Simulation summary

At the rVV10 level, C16H24F4CuN2 in C2 (remark: without LO-TO splitting) shows a highest Γ-point phonon frequency of 3112 cm-1.